- SrRh2B2 [Fddd]: GGA-PBEsol formation energy -0.56 eV per atom
- HfRu2Si2 [I4/mmm]: HSE (remark: doubtful: it includes the strain energy of another functional's geometry) formation energy -0.92 eV per atom
- TiNbAl6 [P4/mmm]: SevenNet-0 (machine-learned potential) formation energy -0.41 eV per atom
- Ta2Pd [I4/mcm]: HSE (remark: doubtful: it includes the strain energy of another functional's geometry) formation energy -0.17 eV per atom
- In5N3P2 [R3m]: GGA-PBEsol formation energy 0.08 eV per atom
- Ga4NP2As [Pm]: r²SCAN formation energy -0.37 eV per atom
- Ba4SbTe2Br [I4/mmm]: vdW-DF-cx formation energy -1.87 eV per atom
- ZrSnSe3Te [P3m1]: mBEEF (remark: doubtful: it includes the strain energy of another functional's geometry) formation energy -0.79 eV per atom
- Mg2In2Br5Cl [I4/mmm]: r²SCAN formation energy -1.42 eV per atom
- VZn3 [Pm-3m]: SevenNet-0 (machine-learned potential) formation energy -0.04 eV per atom
- Y3SnSb4 [Pm-3m]: LDA formation energy -0.87 eV per atom
- InB3P2As2 [Amm2]: HSE formation energy 0.13 eV per atom